The (Sc_Al + V_Al) complex in wurtzite aluminium nitride (P63mc) (charge -2, spin 1/2, about C1 symmetry, nucleus: Al with 4 N at 1.88 to 1.90 Å, 4.6 Å from the atom with the most spin) was studied in PBEsol on HSE06 geometries, where its ²⁷Al C_Q equals 2.15 MHz and its Voronoi atomic spin population ρ equals 0.004 electrons.